DFT results

formula, space group, system, method, remark, result
C15 MgZn2, "Fd-3m, #227", "Ag substituting for Zn (AgZn), sublattice concentration 1/16", DFT-PBE, "doubtful: the k-mesh, or the interpolation on it, may be too coarse", density of states within about 0.4 eV of the Fermi level 0.287 states/eV per atom
Hf5TiN6, P4/mmm, "Zr substituting for Hf (site 1 of 3), 10% Zr", DFT-r2SCAN, -, density of states within about 0.4 eV of the Fermi level 0.320 states/eV per atom
Co2FeSi, Fm-3m, "Ge substituting for Si, 25% Ge", DFT-PBEsol, doubtful, density of states within about 0.4 eV of the Fermi level 0.804 states/eV per atom; spin polarisation near the Fermi level -50.79 %
TaNbC, P3m1, "Pb substituting for Ta, 11.1% Pb", DFT-PBEsol, -, density of states within about 0.4 eV of the Fermi level 0.377 states/eV per atom